Computed values

Task: estimate the HSE06 result for a Cd–F defect pair (Cd_Ga–F_N) in alpha-GaN (most stable configuration of each charge state) (remark: a charge isn't stable at this strain; not checked against measurements).
Answer: CTL (+1/-1) referenced to the valence band edge, +2% in-plane biaxial strain on (001) 3.046 eV